Calculated properties

With PBEsol on HSE06 geometries, we obtain for Mg on Zn's site next to interstitial O in InGaZnO4 (P2/m) (Ga and Zn ordered in rows, charge +1, spin 1/2, about Cs symmetry, nucleus: In with 5 O at 2.07 to 2.20 Å, 2.59 Å from the atom with the most spin) (remark: the isotropic part lacks core polarization) an isotropic ¹¹⁵In hyperfine coupling a of -6.62 MHz and an axial ¹¹⁵In hyperfine coupling b (A∥ = a + 2b) of -0.39 MHz.